When Ta replacing Sn adjacent to Zn replacing Sn in tetragonal rutile SnO2 (charge +1, spin 1, about C1 symmetry, nucleus: Sn with 6 O at 2.01 to 2.15 Å, 2.15 Å from the atom with the most spin, mean of 2 alike) is calculated with PBEsol on HSE06 geometries (remark: not a gapped ground state in this method; the isotropic part lacks core polarization), the isotropic ¹¹⁹Sn hyperfine coupling a is 94.6 MHz and the axial ¹¹⁹Sn hyperfine coupling b (A∥ = a + 2b) is 2.19 MHz.